Computed values

HSE06@PBE gives SnGe₂SiO₈ (Pmmm, #47) (+2% strain applied along the [010] axis) a computed band gap of 2.8 eV. DFT-LDA gives RbMg2AsSe (I-4m2) a computed band gap of 0.6 eV. DFT-LDA gives a sheet of Mo₂Te₃S (remark: doubtful) an ionization energy of 4.9 eV. DFT (PBE) predicts that ZrHf₂N₄ (Pm, #6) has a density of 7.403 g/cm³, a mean distance to the nearest neighbour of 2.058 Å, a lattice constant a of 8.140 Å, a lattice constant b of 3.631 Å, a lattice constant c of 8.517 Å and a β of the conventional cell of 116.0 °. HSE06@PBE gives Rb₂AgInF₆ (Fm3̄m, #225) a computed smallest direct gap of 3.602 eV. DFT-LDA predicts that WMoN2 (Pmm2) (+1% uniaxial strain along [100]) has a computed band gap of 0.0 eV. PET-MAD-S 1.6 (machine-learned potential) predicts that ZrWO₅ (Pm, #6) (under biaxial strain of -1.5% in the (100) plane) has a volume of 13 Å³ per atom. DFT (PBE) predicts that Y₂ScGaN₄ (R3̄m, #166) (at the lattice parameters of Y₂ScInN₄) (remark: without LO-TO splitting) has a highest zone-center phonon of 547 cm⁻¹. DFT (PBE) gives B20 RuGe a volume of 15 Å³ per atom. DFT (PBEsol) gives Co₅O₈ (F4̄3m, #216) a volume of 10 Å³ per atom. MACE-MPA-0+D3(BJ) (machine-learned potential) predicts that SrCaZr₂O₆ (P4/mmm, #123) (remark: without LO-TO splitting) has a highest zone-center phonon of 819 cm⁻¹. DFT (PBEsol) predicts that Mg₂GaAl₃O₈ (Cm, #8) (+1.5% strain applied along the [010] axis) has an energy relative to the unstrained cell of 0.997 meV/atom and a uniaxial stress, positive in tension of 2.235 GPa. DFT-LDA gives Ti₂VS₄Se₂ (P3m1, #156) a density of states within about 0.2 eV of the Fermi level of 0.438 states/eV per atom, a spin polarisation near the Fermi level of 6.00 % and a largest spin moment on one atom of 0.652 μB. DFT-LDA predicts that a sheet of SnGeBi4S8 has a computed band gap of 0.5 eV. DFT (PBEsol) gives Al₈BGe₅ (R3̄m, #166) a formation energy of 0.2 eV per atom. r2SCAN meta-GGA predicts that PbTe (Fm3̄m, #225) has a computed band gap of 1.1 eV. Experimentally, it has a band gap of 0.31 eV (direct).